DFT results

| formula | functional | shortest adsorbate-to-substrate I–Al bond distance [Å] | shortest adsorbate-to-substrate I–Cu bond distance [Å] | d_max(Al-C) within the adsorbate [Å] | r(Al–I) within the adsorbate [Å] |
|---|---|---|---|---|---|
| Al(CH3)3I adsorbed on Al/Cu-terminated θ-CuAl2(101) | rev-vdW-DF2 | 2.71 | 2.87 | 2.01 | 2.97 |